Computed values

HfSi2O6 [C222, No. 21] (at 3 GPa) was studied in GGA-PBEsol, where its cell parameter a equals 5.140 Å, its unit-cell edge length b equals 9.701 Å, its lattice parameter c equals 5.943 Å, its volumetric mass density equals 3.705 g/cc, its mean NN distance equals 1.646 Å and its average of the 4 shortest interatomic distances from the Hf site equals 1.921 Å.
alpha-Y (+1.5% uniaxial strain along [11-20]) was studied in r²SCAN, where its cell parameter a equals 3.686 Å, its lattice parameter c equals 5.688 Å, its volumetric mass density equals 4.370 g/cc, its mean NN distance equals 3.556 Å, its distance from yttrium to the closest atom in its first coordination shell equals 3.556 Å and its d_max from Y to its first coordination shell equals 3.740 Å. Experimentally, unstrained Y (P63/mmc) has a = 3.65, c = 5.73 Å (293 K) and a density of 4.457 g/cm³.